{"compound": "rutile germanium(IV) oxide", "system": "missing germanium atom (V(Ge)), charge 0, spin 1, about Cs symmetry, nucleus: Ge with 6 O at 1.73 to 2.17 Å, 2.96 Å from the atom with the most spin", "method": "r²SCAN on HSE06 geometries", "remark": "a lower, rearranged state exists; the state is in doubt; the ground state is unsure", "⁷³Ge NQCC (eQV_zz/h) [MHz]": 51.3, "Voronoi spin population of the atom [electrons]": 0.006}